Relaxed structures from a DFT study of Pd on Al's site in GaAl3P4 (P-43m)

They can include metastable forms and reference structures, such as a clean host or a free molecule. Learned potentials proposed many of the starting structures, and made any amorphous part.

A periodic cell (Al17Ga6P24Pd, charge +1), relaxed in DD-RSH-CAM:
48
Lattice="-5.4726 -5.4726 5.4726 -5.4726 5.4726 5.4726 -5.4726 0 -10.9453" pbc="T T T"
P -6.868 -1.324 -9.537
P -7.022 1.486 -6.831
Al -8.114 -2.686 -5.539
Ga -5.451 0.104 -5.547
Ga -10.988 -5.368 -5.397
Ga -10.956 -0.074 -5.392
Al -8.323 2.791 -5.402
P -6.793 -1.319 -4.164
P -9.413 -3.993 -4.108
P -9.62 1.359 -4.069
P -12.359 -1.466 -3.954
Al -8.184 -0.003 -2.798
Pd -10.958 -2.916 -2.741
Al -13.733 0.003 -2.672
Al -2.746 0 -2.734
Al -5.468 2.73 -2.728
Al -10.956 2.766 -2.735
P -9.563 -1.475 -1.513
P -4.103 -1.383 -1.381
P -12.291 1.36 -1.402
P -6.876 1.369 -1.391
P -9.57 4.148 -1.404
Ga -10.955 -0.075 -0.078
Al -8.185 -2.783 -0.036
Ga -5.505 -0.012 -0.023
Al -8.227 2.751 -0.019
P -9.571 1.324 1.315
P -9.563 -4.077 1.364
P -12.31 -1.381 1.363
P -6.876 -1.377 1.351
P -4.183 1.371 1.384
P -6.862 4.09 1.385
Al -5.498 -2.738 2.731
Al -13.617 0.021 2.745
Al -8.22 -0.01 2.737
Al -2.817 0.024 2.733
Al -10.92 2.737 2.682
Al -5.521 2.735 2.792
P -6.876 -4.072 4.114
P -9.565 -1.378 4.122
P -4.126 -1.38 4.118
P -12.256 1.374 4.091
P -6.868 1.322 4.163
P -4.178 4.153 4.166
Al -8.256 -2.779 5.513
Ga -10.934 -0.012 5.496
Al -8.211 2.751 5.496
P -9.568 1.373 6.866

A periodic cell (Al17Ga6P24Pd, net moment 3 μB), relaxed in DD-RSH-CAM:
48
Lattice="-5.4726 -5.4726 5.4726 -5.4726 5.4726 5.4726 -5.4726 0 -10.9453" pbc="T T T"
P -6.856 1.36 -6.83
Al -8.217 -2.728 -5.473
Ga -5.468 -0.009 -5.472
Al -8.205 2.743 -5.47
P -9.572 -4.106 -4.108
P -6.857 -1.376 -4.093
P -9.572 1.375 -4.103
Pd -10.952 -2.741 -2.732
Al -5.478 -2.737 -2.736
Al -13.678 0.007 -2.73
Al -8.214 0.006 -2.743
Al -2.738 0.003 -2.737
Al -10.948 2.733 -2.736
Al -5.476 2.736 -2.735
P -6.846 -4.099 -1.371
P -15.036 -1.376 -1.379
P -9.568 -1.368 -1.368
P -4.097 -1.378 -1.379
P -12.323 1.378 -1.367
P -6.849 1.373 -1.37
P -9.57 4.091 -1.374
Al -8.214 -2.744 0
Ga -10.95 -0.002 -0.001
Ga -5.472 -0.007 -0.003
Al -8.209 2.736 0.002
P -9.575 -4.099 1.376
P -12.323 -1.368 1.381
P -6.852 -1.374 1.374
P -9.57 1.376 1.377
P -4.102 1.374 1.372
P -6.849 4.097 1.378
Al -5.473 -2.737 2.734
Al -13.691 0.006 2.747
Al -8.21 0 2.736
Al -2.731 0.004 2.726
Al -5.472 2.737 2.737
P -6.846 -4.099 4.096
P -9.568 -1.376 4.097
P -4.098 -1.371 4.092
P -6.851 1.375 4.096
Al -8.206 -2.743 5.473
Ga -10.947 -0.007 5.472
Ga -5.468 -0.002 5.469
Al -8.211 2.736 5.472
Ga -5.478 5.465 5.469
P -6.851 -1.366 6.839
P -9.572 1.373 6.843
P -6.849 4.093 6.847

A periodic cell (Al17Ga6P24Pd, charge -1, net moment 2 μB), relaxed in DD-RSH-CAM:
48
Lattice="-5.4726 -5.4726 5.4726 -5.4726 5.4726 5.4726 -5.4726 0 -10.9453" pbc="T T T"
P -6.847 -1.336 -9.559
Al -8.231 0.015 -8.171
P -6.951 1.405 -6.799
Al -8.161 -2.742 -5.506
Ga -5.51 0.045 -5.507
Ga -10.909 -5.428 -5.44
Ga -10.97 -0.048 -5.419
Al -8.258 2.732 -5.439
P -9.464 -4.075 -4.147
P -6.828 -1.369 -4.107
P -9.602 1.364 -4.073
P -12.328 -1.407 -4.037
Pd -10.947 -2.862 -2.743
Al -8.213 -0.014 -2.739
Al -2.737 0.004 -2.736
Al -10.947 2.75 -2.737
P -9.571 -1.413 -1.434
P -4.099 -1.372 -1.365
P -12.291 1.364 -1.401
P -6.848 1.385 -1.387
P -9.574 4.135 -1.385
Ga -10.923 -0.048 -0.055
Al -8.217 -2.722 -0.03
Ga -5.488 0.007 -0.002
Al -8.225 2.747 -0.015
P -9.559 -4.103 1.354
P -12.301 -1.387 1.361
P -6.854 -1.373 1.375
P -9.581 1.364 1.355
P -4.114 1.369 1.373
P -6.849 4.101 1.366
Al -10.93 -2.741 2.719
Al -13.659 0.012 2.7
Al -8.211 0.013 2.737
Al -10.941 2.736 2.73
Al -5.48 2.734 2.742
Al -5.492 -2.738 2.754
P -6.861 -4.101 4.121
P -9.568 -1.374 4.098
P -4.118 -1.386 4.113
P -12.307 1.37 4.099
P -6.84 1.364 4.119
P -4.121 4.102 4.107
Al -8.205 -2.72 5.504
Ga -10.934 0.007 5.474
Al -8.196 2.747 5.49
P -9.576 1.388 6.861
Al -8.212 -0.011 8.211

A periodic cell (Al17Ga6P24Pd, charge -3), relaxed in DD-RSH-CAM:
48
Lattice="-5.4726 -5.4726 5.4726 -5.4726 5.4726 5.4726 -5.4726 0 -10.9453" pbc="T T T"
P -6.826 -1.34 -9.58
Al -8.175 0.019 -8.143
P -6.822 1.38 -6.867
P -9.568 -1.385 -6.826
Ga -5.564 0.008 -5.495
Al -8.172 2.669 -5.519
Al -8.229 -2.805 -5.445
P -9.579 -4.091 -4.099
P -12.291 -1.367 -4.109
P -6.873 -1.395 -4.067
P -9.573 1.374 -4.1
Pd -10.936 -2.735 -2.744
Al -5.495 -2.723 -2.714
Al -8.245 -0.013 -2.686
Al -2.729 0.028 -2.747
Al -10.936 2.733 -2.748
P -6.878 -4.093 -1.375
P -9.579 -1.367 -1.384
P -4.094 -1.351 -1.368
P -12.297 1.376 -1.394
P -6.817 1.41 -1.387
P -9.576 4.132 -1.384
Al -8.245 -2.661 -0.032
Ga -16.31 0.009 0.002
Ga -10.889 -0.015 -0.042
Ga -5.468 0.031 0.011
Al -8.218 2.759 -0.023
P -9.567 -4.109 1.338
P -12.303 -1.386 1.334
P -6.836 4.122 1.349
P -6.833 -1.362 1.392
P -9.578 1.42 1.39
P -4.053 1.381 1.354
Al -13.701 0.018 2.649
Al -10.928 -2.719 2.688
Al -8.201 0.041 2.729
Al -5.438 2.75 2.695
Al -5.472 -2.72 2.767
P -6.836 -4.11 4.113
P -9.571 -1.361 4.067
P -6.826 1.424 4.066
Ga -10.936 0.033 5.444
Al -8.154 -2.662 5.485
Ga -5.511 -0.015 5.492
Al -8.187 2.76 5.48
P -9.583 1.406 6.845
Al -8.153 -0.015 8.141
P -9.531 -1.395 9.521

A periodic cell (Al17Ga6P24Pd, charge -2, net moment 1 μB), relaxed in DD-RSH-CAM:
48
Lattice="-5.4726 -5.4726 5.4726 -5.4726 5.4726 5.4726 -5.4726 0 -10.9453" pbc="T T T"
P -6.822 -1.326 -9.575
Al -8.173 0.06 -8.172
P -9.538 -1.364 -6.851
P -6.873 1.446 -6.823
Ga -10.871 -5.42 -5.467
Al -8.164 -2.771 -5.508
Ga -5.529 0.055 -5.504
Al -8.235 2.702 -5.46
P -9.527 -4.03 -4.148
P -6.839 -1.372 -4.106
P -9.595 1.343 -4.079
Pd -10.936 -2.715 -2.748
Al -5.475 -2.719 -2.74
Al -8.234 -0.046 -2.702
Al -2.728 0.013 -2.747
Al -10.936 2.743 -2.748
P -6.842 -4.084 -1.374
P -4.089 -1.362 -1.372
P -12.275 1.344 -1.417
P -6.845 1.39 -1.391
P -9.578 4.147 -1.392
P -9.52 -1.425 -1.332
Al -8.179 -2.701 0.027
Ga -10.893 -0.046 -0.038
Ga -5.47 0.023 -0.004
Al -8.221 2.764 -0.031
P -9.564 -4.098 1.364
P -12.332 -1.362 1.353
P -6.805 -1.354 1.406
P -9.571 1.4 1.365
P -4.085 1.388 1.351
P -6.838 4.11 1.352
Al -10.961 -2.724 2.694
Al -8.2 0.035 2.727
Al -13.699 0.06 2.676
Al -5.454 2.751 2.719
Al -5.441 -2.724 2.756
P -9.596 -1.355 4.047
P -6.837 -4.098 4.087
P -6.827 1.398 4.09
Al -8.219 -2.701 5.424
Ga -10.932 0.022 5.453
Ga -5.501 -0.05 5.487
Al -8.18 2.762 5.482
P -6.877 -1.426 6.785
P -9.556 1.387 6.842
Al -8.165 -0.045 8.153
P -9.561 -1.374 9.555

A periodic cell (Al17Ga6P24Pd, charge +3), relaxed in DD-RSH-CAM:
48
Lattice="-5.4726 -5.4726 5.4726 -5.4726 5.4726 5.4726 -5.4726 0 -10.9453" pbc="T T T"
P -6.835 1.386 -6.841
P -9.589 4.12 -6.809
Al -8.198 -2.658 -5.485
Ga -10.876 0.025 -5.493
Ga -5.37 -0.005 -5.453
Al -8.216 2.813 -5.438
P -9.608 -4.058 -4.062
P -12.286 -1.396 -4.071
P -6.826 -1.354 -4.113
P -9.558 1.383 -4.105
Al -8.178 0.025 -2.795
Pd -10.955 -2.729 -2.708
Al -13.701 0.02 -2.659
Al -2.734 -0.016 -2.729
Al -10.945 2.739 -2.727
Al -5.479 2.731 -2.689
P -9.594 -1.393 -1.382
P -4.09 -1.383 -1.37
P -6.863 1.346 -1.354
P -9.564 4.072 -1.361
P -12.331 1.389 -1.344
Al -8.181 -2.813 0.022
Ga -11.012 0.023 0.036
Ga -5.472 -0.025 -0.009
Ga -0.099 -0.003 -0.002
Al -8.195 2.72 0.021
P -9.575 -4.083 1.41
P -6.857 -1.377 1.355
P -12.328 -1.348 1.418
P -9.552 1.338 1.37
P -4.137 1.377 1.384
P -6.846 4.089 1.391
Al -5.462 -2.746 2.705
Al -8.204 -0.033 2.745
Al -2.742 0.004 2.662
Al -10.918 2.731 2.727
Al -13.681 0.01 2.831
Al -5.497 2.732 2.766
P -6.84 -4.082 4.084
P -9.557 -1.374 4.132
P -4.094 -1.355 4.083
P -6.861 1.339 4.124
P -12.276 1.376 4.105
Al -8.231 -2.808 5.468
Ga -10.943 -0.026 5.497
Al -8.219 2.718 5.474
P -9.55 1.341 6.846
P -6.852 4.076 6.854

A periodic cell (Al17Ga6P24Pd, charge -1), relaxed in DD-RSH-CAM:
48
Lattice="-5.4726 -5.4726 5.4726 -5.4726 5.4726 5.4726 -5.4726 0 -10.9453" pbc="T T T"
P -6.83 -1.311 -9.555
Al -8.173 0.106 -8.182
P -9.515 -1.346 -6.858
P -6.918 1.539 -6.77
Al -8.104 -2.74 -5.559
Ga -5.511 0.096 -5.503
Ga -10.909 -5.377 -5.444
Ga -10.978 -0.105 -5.438
Al -8.315 2.735 -5.387
P -9.501 -3.935 -4.176
P -6.816 -1.36 -4.123
P -4.1 1.372 -4.075
P -9.627 1.3 -4.047
Al -13.641 -0.104 -2.769
Al -5.532 2.733 -2.765
Pd -10.947 -2.771 -2.736
Al -8.253 -0.106 -2.706
Al -2.737 -0.014 -2.736
Al -10.947 2.744 -2.737
P -6.827 -4.091 -1.355
P -4.096 -1.379 -1.355
P -12.265 1.301 -1.427
P -6.89 1.351 -1.394
P -9.591 4.161 -1.39
P -9.52 -1.541 -1.306
Ga -10.914 -0.104 -0.035
Ga -5.495 0.004 -0.001
Al -8.238 2.751 -0.028
Al -8.142 -2.749 0.085
P -9.585 1.36 1.347
P -6.799 -1.368 1.433
P -12.378 -1.345 1.386
P -4.121 1.381 1.355
P -6.851 4.092 1.357
Al -8.211 0.019 2.737
Al -13.719 0.106 2.709
Al -10.938 2.739 2.729
Al -5.483 2.737 2.745
Al -5.419 -2.738 2.765
P -9.623 -1.369 4.041
P -6.848 -4.1 4.077
P -6.836 1.359 4.127
P -4.132 4.112 4.122
Al -8.279 -2.748 5.389
Ga -10.927 0.004 5.472
Al -8.183 2.751 5.502
P -6.903 -1.54 6.78
P -9.533 1.352 6.867

A periodic cell (Al17Ga6P24Pd, charge +1, net moment 2 μB), relaxed in DD-RSH-CAM:
48
Lattice="-5.4726 -5.4726 5.4726 -5.4726 5.4726 5.4726 -5.4726 0 -10.9453" pbc="T T T"
P -6.844 -1.359 -9.568
P -9.542 -1.349 -6.865
P -6.876 1.457 -6.81
Al -8.158 -2.695 -5.521
Ga -10.926 -0.034 -5.471
Ga -5.438 0.04 -5.484
Al -8.262 2.781 -5.424
P -9.547 -4.019 -4.133
P -6.822 -1.355 -4.123
P -9.59 1.349 -4.087
P -4.102 1.377 -4.075
Al -8.219 -0.034 -2.761
Pd -10.949 -2.737 -2.734
Al -13.677 -0.03 -2.714
Al -2.735 -0.016 -2.737
Al -10.947 2.743 -2.737
Al -5.501 2.731 -2.73
P -4.097 -1.381 -1.368
P -6.876 1.347 -1.382
P -12.302 1.353 -1.385
P -9.576 4.112 -1.378
P -9.556 -1.45 -1.338
Al -8.167 -2.782 0.046
Ga -10.967 -0.031 0
Ga -5.485 -0.011 -0.01
Al -8.214 2.733 -0.008
P -6.835 -1.373 1.384
P -12.35 -1.349 1.397
P -9.572 1.351 1.354
P -4.128 1.376 1.365
P -6.847 4.09 1.368
Al -5.447 -2.738 2.728
Al -8.211 -0.008 2.736
Al -2.722 0.049 2.703
Al -10.93 2.734 2.725
Al -5.491 2.732 2.749
Al -13.698 0.048 2.767
P -6.844 -4.092 4.076
P -9.587 -1.375 4.087
P -6.849 1.347 4.121
P -12.294 1.377 4.106
P -4.127 4.116 4.12
Al -8.253 -2.781 5.427
Ga -5.507 -5.434 5.479
Ga -10.936 -0.009 5.48
Al -8.205 2.733 5.481
P -6.874 -1.449 6.818
P -9.547 1.351 6.854

A periodic cell (Al17Ga6P24Pd, net moment 1 μB), relaxed in DD-RSH-CAM with forces of up to 0.13 eV/Å left:
48
Lattice="-5.4726 -5.4726 5.4726 -5.4726 5.4726 5.4726 -5.4726 0 -10.9453" pbc="T T T"
P -6.839 -1.311 -9.558
Al -8.212 0.077 -8.2
P -6.989 1.511 -6.74
Al -8.091 -2.696 -5.585
Ga -5.486 0.093 -5.503
Ga -10.934 -5.382 -5.446
Ga -10.957 -0.082 -5.423
Al -8.327 2.781 -5.36
P -9.431 -3.967 -4.207
P -6.81 -1.348 -4.134
P -12.302 -1.51 -4.044
P -9.628 1.332 -4.049
Pd -10.946 -2.988 -2.737
Al -13.661 -0.059 -2.727
Al -8.233 -0.062 -2.747
Al -2.736 -0.007 -2.737
Al -5.494 2.734 -2.736
Al -10.947 2.766 -2.738
P -9.594 -1.511 -1.424
P -4.095 -1.38 -1.366
P -12.263 1.333 -1.425
P -6.883 1.355 -1.392
P -9.584 4.16 -1.388
Al -8.193 -2.755 0.008
Ga -10.935 -0.081 -0.049
Ga -5.493 -0.001 -0.011
Al -8.23 2.751 -0.024
P -9.578 1.344 1.335
P -9.567 -4.09 1.387
P -6.845 -1.374 1.377
P -12.339 -1.348 1.395
P -4.135 1.382 1.364
P -6.85 4.091 1.367
Al -5.456 -2.736 2.736
Al -8.211 0.004 2.737
Al -13.682 0.077 2.727
Al -10.928 2.737 2.713
Al -5.492 2.734 2.76
P -6.853 -4.087 4.088
P -9.579 -1.376 4.096
P -4.081 -1.35 4.082
P -6.843 1.342 4.14
P -12.287 1.384 4.107
P -4.138 4.124 4.132
Al -8.228 -2.753 5.466
Ga -10.929 0.001 5.482
Al -8.191 2.75 5.497
P -9.54 1.357 6.865

A periodic cell (Al17Ga6P24Pd, charge -1, net moment 2 μB), relaxed in HSE06:
48
Lattice="-5.4726 -5.4726 5.4726 -5.4726 5.4726 5.4726 -5.4726 0 -10.9453" pbc="T T T"
P -6.852 -1.366 -9.562
P -6.949 1.345 -6.856
P -9.593 4.12 -6.821
Al -8.194 -2.754 -5.457
Ga -5.511 0.034 -5.523
Al -8.23 2.718 -5.479
Ga -10.937 -5.433 -5.425
Ga -10.96 -0.049 -5.42
P -9.561 -4.054 -4.079
P -12.318 -1.425 -4.061
P -6.82 -1.366 -4.109
P -9.592 1.371 -4.09
Al -13.67 -0.024 -2.733
Al -8.17 0.031 -2.747
Al -2.75 0.01 -2.742
Al -10.952 2.733 -2.729
Pd -10.943 -2.755 -2.637
P -4.104 -1.378 -1.376
P -9.483 -1.345 -1.414
P -12.306 1.363 -1.375
P -6.809 1.409 -1.382
P -9.573 4.124 -1.386
Ga -10.905 -0.031 -0.056
Al -8.197 -2.72 -0.027
Ga -5.473 0.009 -0.003
Al -8.209 2.752 -0.018
P -9.572 -4.097 1.338
P -12.301 -1.371 1.338
P -6.834 -1.371 1.375
P -9.56 1.367 1.354
P -4.118 1.369 1.385
P -6.849 4.111 1.372
Al -10.923 -2.715 2.709
Al -13.674 0.013 2.699
Al -8.191 0.015 2.738
Al -10.943 2.725 2.723
Al -5.486 -2.754 2.751
Al -2.782 -0.032 2.761
Al -5.477 2.749 2.754
P -6.864 -4.112 4.112
P -9.555 -1.366 4.094
P -4.127 -1.41 4.127
P -12.303 1.356 4.098
P -6.829 1.367 4.126
Al -8.209 -2.734 5.497
Ga -10.933 -0.005 5.468
Al -8.202 2.739 5.482
P -9.572 1.365 6.851

A periodic cell (Al17Ga6P24Pd, charge +1, net moment 4 μB), relaxed in DD-RSH-CAM with forces of up to 0.13 eV/Å left:
48
Lattice="-5.4726 -5.4726 5.4726 -5.4726 5.4726 5.4726 -5.4726 0 -10.9453" pbc="T T T"
P -6.85 1.365 -6.828
Al -8.209 -2.731 -5.472
Ga -10.925 -0.001 -5.47
Ga -5.455 -0.036 -5.467
Al -8.213 2.745 -5.474
P -9.576 -4.088 -4.112
P -6.847 -1.37 -4.092
P -9.566 1.384 -4.104
Pd -10.951 -2.731 -2.736
Al -8.217 0.001 -2.747
Al -2.734 -0.008 -2.732
Al -10.942 2.731 -2.742
P -6.857 -4.096 -1.373
P -9.57 -1.353 -1.366
P -4.096 -1.374 -1.372
P -12.322 1.383 -1.376
P -6.843 1.376 -1.374
P -9.566 4.089 -1.374
Al -8.215 -2.728 -0.008
Ga -10.954 0.003 -0.002
Ga -5.48 -0.012 -0.004
Al -8.209 2.726 0.002
P -9.578 -4.085 1.368
P -12.32 -1.356 1.374
P -6.844 -1.374 1.371
P -9.569 1.372 1.376
P -4.086 1.38 1.374
P -6.851 4.103 1.371
Al -10.949 -2.732 2.736
Al -5.47 -2.738 2.732
Al -13.699 0.001 2.737
Al -8.206 -0.008 2.737
Al -2.728 -0.022 2.722
Al -10.944 2.726 2.743
Al -5.476 2.731 2.73
P -6.846 -4.09 4.099
P -9.57 -1.37 4.097
P -4.096 -1.367 4.095
P -6.843 1.372 4.096
Al -8.201 -2.729 5.474
Ga -10.95 -0.007 5.465
Al -8.21 2.724 5.473
Ga -5.478 5.462 5.473
P -6.847 -1.35 6.829
P -9.578 1.374 6.84
P -6.842 4.089 6.838
Al -8.207 0.003 8.205
P -9.574 -1.363 9.56

A periodic cell (Al17Ga6P24Pd, charge +1, net moment 2 μB), relaxed in DD-RSH-CAM with forces of up to 0.13 eV/Å left:
48
Lattice="-5.4726 -5.4726 5.4726 -5.4726 5.4726 5.4726 -5.4726 0 -10.9453" pbc="T T T"
P -9.547 -1.364 -6.861
P -6.894 1.455 -6.87
Al -8.165 -2.706 -5.516
Ga -10.908 -0.045 -5.453
Ga -5.439 0.049 -5.505
Al -8.253 2.78 -5.444
P -9.561 -4.063 -4.158
P -12.326 -1.47 -4.065
P -6.835 -1.345 -4.125
P -9.583 1.361 -4.089
Al -8.199 0.002 -2.755
Al -2.748 -0.012 -2.753
Pd -10.917 -2.747 -2.718
Al -5.456 -2.718 -2.747
Al -13.688 -0.025 -2.693
Al -10.95 2.749 -2.738
Al -5.485 2.739 -2.736
P -6.824 -4.087 -1.373
P -4.09 -1.376 -1.364
P -12.301 1.356 -1.384
P -6.861 1.373 -1.38
P -9.571 4.123 -1.391
P -9.554 -1.372 -1.335
Al -8.179 -2.76 0.021
Ga -10.952 0.009 0.019
Ga -5.495 -0.015 -0.018
Ga -0.04 0.021 -0.013
Al -8.215 2.744 -0.007
P -4.135 1.358 1.349
P -9.575 -4.085 1.373
P -12.332 -1.356 1.376
P -6.839 -1.379 1.383
P -1.379 -1.361 1.372
P -9.556 1.373 1.38
P -6.845 4.088 1.372
Al -5.463 -2.745 2.733
Al -13.681 0.041 2.749
Al -8.204 -0.012 2.742
Al -2.745 0.032 2.69
Al -5.484 2.715 2.741
P -6.862 -4.102 4.075
P -9.567 -1.383 4.1
P -6.844 1.338 4.132
P -4.135 4.1 4.114
Al -8.238 -2.792 5.45
Ga -10.937 -0.011 5.476
Al -8.208 2.725 5.482
P -9.553 1.348 6.858

A periodic cell (Al17Ga6P24Pd, charge -1, net moment 2 μB), relaxed in DD-RSH-CAM:
48
Lattice="-5.4726 -5.4726 5.4726 -5.4726 5.4726 5.4726 -5.4726 0 -10.9453" pbc="T T T"
P -6.856 -1.371 -9.56
P -6.963 1.334 -6.858
P -9.589 4.117 -6.825
Al -8.196 -2.756 -5.455
Ga -5.511 0.032 -5.523
Al -8.231 2.716 -5.48
Ga -10.938 -5.435 -5.426
Ga -10.961 -0.047 -5.42
P -9.565 -4.051 -4.075
P -12.317 -1.428 -4.059
P -6.823 -1.371 -4.105
P -9.589 1.376 -4.086
Al -13.668 -0.024 -2.736
Al -8.162 0.039 -2.748
Al -2.751 0.011 -2.743
Al -10.953 2.733 -2.728
Pd -10.943 -2.754 -2.62
P -4.101 -1.381 -1.379
P -9.468 -1.334 -1.415
P -12.311 1.367 -1.377
P -6.806 1.416 -1.385
P -9.57 4.121 -1.39
Ga -10.903 -0.028 -0.056
Al -8.194 -2.717 -0.028
Ga -5.472 0.009 -0.004
Al -8.209 2.752 -0.019
P -9.568 -4.092 1.339
P -12.304 -1.374 1.338
P -6.835 -1.374 1.379
P -9.557 1.373 1.359
P -4.115 1.373 1.388
P -6.854 4.107 1.376
Al -10.92 -2.712 2.707
Al -13.676 0.013 2.696
Al -8.19 0.016 2.738
Al -10.943 2.725 2.725
Al -5.487 -2.757 2.751
Al -2.789 -0.04 2.759
Al -5.477 2.75 2.753
P -6.869 -4.11 4.11
P -9.55 -1.368 4.091
P -4.128 -1.417 4.125
P -12.307 1.358 4.094
P -6.832 1.371 4.122
Al -8.208 -2.732 5.497
Ga -10.934 -0.006 5.468
Al -8.203 2.738 5.481
P -9.569 1.367 6.854
